Simulation summary

Formula	Space group	Case	Theory	Result
Sn8AuPd	C222	-2.25% biaxial strain in the (001) plane, other dimensions held	r²SCAN	mean NN distance 2.787 Å; shortest Pd–neighbor distance in the first coordination shell 2.776 Å; longest Pd–X distance (X = first-shell neighbor) 2.785 Å
ordered AlTe0.5Se0.5	-	2D form	GGA-PBE	mean NN distance 2.571 Å; separation of the outermost nuclei along the surface normal 5.018 Å; unit-cell edge length a 3.950 Å; mean Al-site bond distance (CN = 4) 2.587 Å
InGaP2	P-4m2	on the lattice of InGaAs2	GGA-PBE	mean NN distance 2.555 Å; mean P-site bond distance (CN = 4) 2.587 Å
Al3NP2	P3m1	on the lattice of Ga3NP2	GGA-PBE	mean NN distance 2.163 Å; average distance from the Al site to its first coordination shell 2.245 Å
alpha-germanium nitride	-	+2% biaxial strain in the (10-10) plane, other dimensions held	GGA-PBEsol	mean NN distance 1.856 Å; shortest N–neighbor distance in the first coordination shell 1.850 Å; longest N–X distance (X = first-shell neighbor) 1.878 Å
hexagonal antiperovskite Ba3NaN	-	+3% shear strain between [0001] and [1-100]	r²SCAN	mean NN distance 3.029 Å
NiMnB2P2	Pm	+2.4% biaxial strain in the (010) plane, other dimensions held	GGA-PBEsol	mean NN distance 2.039 Å; shortest P–neighbor distance in the first coordination shell 1.986 Å; longest P–X distance (X = first-shell neighbor) 2.457 Å
Ti3VGe4Si4	Imm2	on the lattice of VMo3Ge4Si4	GGA-PBE	mean NN distance 2.625 Å; mean Ti-site bond distance (CN = 10) 2.681 Å
NaMgAs	P4/nmm	-1.5% uniaxial strain along [100], other dimensions held	r²SCAN	mean NN distance 2.759 Å; shortest Mg–neighbor distance in the first coordination shell 2.661 Å; longest Mg–X distance (X = first-shell neighbor) 2.681 Å
α-GaAsO4	P3121	+2% biaxial strain in the (0001) plane, other dimensions held	GGA-PBE	mean NN distance 1.742 Å; shortest O–neighbor distance in the first coordination shell 1.717 Å; longest O–X distance (X = first-shell neighbor) 1.863 Å
HfSTe	-	2D form, +0.5% biaxial strain in its plane	GGA-PBE	mean NN distance 2.669 Å; separation of the outermost nuclei along the surface normal 3.178 Å; shortest Hf–neighbor distance in the first coordination shell 2.550 Å; longest Hf–X distance (X = first-shell neighbor) 2.550 Å
WZrS4	-	sheet	GGA-PBEsol	mean NN distance 2.445 Å; separation of the outermost nuclei along the surface normal 3.094 Å; unit-cell edge length a 3.372 Å; lattice constant b 5.860 Å; mean Zr-site bond distance (CN = 8) 2.736 Å
ZrHf3Ba4S12	P-1	-3% uniaxial strain along [001], other dimensions held	r²SCAN	mean NN distance 2.612 Å; shortest Ba–neighbor distance in the first coordination shell 3.097 Å; longest Ba–X distance (X = first-shell neighbor) 3.424 Å
CoRu	R-3m	on the lattice of RuIr	GGA-PBEsol	mean NN distance 2.684 Å; mean Co-site bond distance (CN = 12) 2.686 Å
ordered MoSe1.5Te0.5	Imm2	+3% biaxial strain in the (010) plane, other dimensions held	r2SCAN+D3(BJ)	mean NN distance 2.581 Å; shortest Se–neighbor distance in the first coordination shell 2.535 Å; longest Se–X distance (X = first-shell neighbor) 2.566 Å
Zr2SSe2Te	-	2D form, +1% biaxial strain in its plane	GGA-PBEsol	mean NN distance 2.646 Å; separation of the outermost nuclei along the surface normal 3.459 Å; shortest Se–neighbor distance in the first coordination shell 2.653 Å; longest Se–X distance (X = first-shell neighbor) 2.702 Å
NaInW2O8	P2	on the lattice of CuInW2O8	GGA-PBEsol	mean NN distance 1.890 Å; mean Na-site bond distance (CN = 6) 2.239 Å
Sn2CuAg5	Pmm2	-3% biaxial strain in the (010) plane, other dimensions held	GGA-PBE	mean NN distance 2.870 Å; shortest Cu–neighbor distance in the first coordination shell 2.847 Å; longest Cu–X distance (X = first-shell neighbor) 2.974 Å
Co2PtPd2Ni3	Pmm2	+4.5% shear strain between [001] and [100]	GGA-PBEsol	mean NN distance 2.489 Å; shortest Ni–neighbor distance in the first coordination shell 2.458 Å; longest Ni–X distance (X = first-shell neighbor) 2.696 Å
TaHfCSi	R3m	on the lattice of HfWCSi	GGA-PBEsol	mean NN distance 2.308 Å; mean Ta-site bond distance (CN = 3) 2.181 Å
BiSbSeTe2	P1	+2.25% shear strain between [100] and [001]	r2SCAN+D3(BJ)	mean NN distance 2.919 Å; shortest Te–neighbor distance in the first coordination shell 2.919 Å; longest Te–X distance (X = first-shell neighbor) 3.185 Å
CoIrSi2	P2_1	+3.6% biaxial strain in the (001) plane, other dimensions held	GGA-PBEsol	mean NN distance 2.397 Å; shortest Co–neighbor distance in the first coordination shell 2.340 Å; longest Co–X distance (X = first-shell neighbor) 2.982 Å
MoZrSi4	P2	+1.6% uniaxial strain along [001], other dimensions held	GGA-PBE	mean NN distance 2.584 Å; shortest Zr–neighbor distance in the first coordination shell 2.654 Å; longest Zr–X distance (X = first-shell neighbor) 3.362 Å
ordered Sn0.25Ge0.75Se	Pm	+1.12% shear strain between [010] and [001]	rev-vdW-DF2	mean NN distance 2.614 Å; shortest Se–neighbor distance in the first coordination shell 2.562 Å; longest Se–X distance (X = first-shell neighbor) 2.802 Å
GaInSeTe	Cm	+1.5% biaxial strain in the (100) plane, other dimensions held	PBE+D3(BJ)	mean NN distance 2.633 Å; shortest Se–neighbor distance in the first coordination shell 2.534 Å; longest Se–X distance (X = first-shell neighbor) 2.669 Å
HfGeSi2O8	I-4m2	on the lattice of HfSnSi2O8	GGA-PBE	mean NN distance 1.734 Å; mean Ge-site bond distance (CN = 8) 2.182 Å
AuMg3	P63/mmc	on the lattice of AuHg3	PBE+D3(BJ)	mean NN distance 2.930 Å; mean Mg-site bond distance (CN = 12) 3.140 Å
Sn8CuAu	C222	+2% uniaxial strain along [100], other dimensions held	GGA-PBEsol	mean NN distance 2.786 Å; shortest Au–neighbor distance in the first coordination shell 2.869 Å; longest Au–X distance (X = first-shell neighbor) 2.918 Å
InBe2N2Cl	P-6m2	on the lattice of Be2YN2Cl	GGA-PBE	mean NN distance 2.009 Å; mean In-site bond distance (CN = 6) 2.387 Å
PbBaGe2O6	P4/mmm	on the lattice of BaPbSn2O6	GGA-PBE	mean NN distance 2.234 Å; mean Ge-site bond distance (CN = 6) 2.079 Å
NbO2	P42/mnm	on the lattice of TiO2	GGA-PBE	mean NN distance 1.939 Å; mean Nb-site bond distance (CN = 6) 1.982 Å
Pd3As2Se2	C2/m	+3.6% shear strain between [010] and [001]	GGA-PBEsol	mean NN distance 2.488 Å; shortest Pd–neighbor distance in the first coordination shell 2.465 Å; longest Pd–X distance (X = first-shell neighbor) 3.182 Å